Crystal & Symmetry & Case & Theory & Remark & Result \\
\hline
YCrO$_3$ (yttrium chromite) & Pnma & +1.2% shear, axes [100] and [001] & MACE-MPA-0 (machine-learned potential) & not the ground state & strain-induced change in total energy 0.506 meV per atom; shear stress 1.180 GPa \\
θ-aluminium oxide & - & +0.5% [010] uniaxial strain & GGA-PBE & - & strain-induced change in total energy 0.253 meV per atom; uniaxial stress (+ tensile, − compressive) 1.649 GPa \\
Sc$_5$YN$_6$ & Pmmm & (001) in-plane biaxial strain of +1.6% & r²SCAN & - & strain-induced change in total energy 8.158 meV per atom; avg. in-plane stress (+ = tension) 7.014 GPa \\
NbTiO$_4$ & I-4m2 & +3.38% shear, axes [100] and [001] & MACE-MPA-0 (machine-learned potential) & - & strain-induced change in total energy 1.663 meV per atom; shear stress 1.306 GPa \\
In6As3SbP2 & P31m & -1% uniaxial strain along [0001] & PET-OMAD-S+D3(BJ) (machine-learned potential) & - & strain-induced change in total energy 0.800 meV per atom; uniaxial stress (+ tensile, − compressive) -0.921 GPa \\
B$_5$AlN$_6$ & R3 & +1% [0001] uniaxial strain & GFN1-xTB (tight binding) & - & strain-induced change in total energy 1.332 meV per atom; uniaxial stress (+ tensile, − compressive) 6.244 GPa \\
IrRu$_3$ & Imm2 & +1.6% equibiaxial strain in (100), other strain components zero & CHGNet 0.3.0 (machine-learned potential) & - & strain-induced change in total energy 14.35 meV per atom; avg. in-plane stress (+ = tension) 9.625 GPa \\
wurtzite indium(III) antimonide & P6$_3$mc & +1.6% equibiaxial strain in (0001), other strain components zero & GGA-PBE & - & strain-induced change in total energy 5.008 meV per atom; avg. in-plane stress (+ = tension) 1.342 GPa \\
MoS2 & - & sheet, +0.5% biaxial strain in its plane & GGA-PBEsol & - & strain-induced change in total energy 0.598 meV per atom; mean normal membrane stress (tension positive) 0.851 N/m \\
Cd2OS & P3m1 & +3.6% biaxial strain in the (0001) plane & GGA-PBEsol & - & strain-induced change in total energy 14.69 meV per atom; avg. in-plane stress (+ = tension) 3.182 GPa \\
Zn$_5$C$_2$Te & P-62m & (0001) in-plane biaxial strain of -3% & MACE-MPA-0+D3(BJ) (machine-learned potential) & - & strain-induced change in total energy 10.77 meV per atom; avg. in-plane stress (+ = tension) -3.623 GPa \\
CdCl$_2$ (cadmium(II) chloride) & R-3m & +0.75% [1-100] uniaxial strain & PET-OMat-S+D3(BJ) (machine-learned potential) & - & strain-induced change in total energy 0.181 meV per atom; uniaxial stress (+ tensile, − compressive) 0.309 GPa \\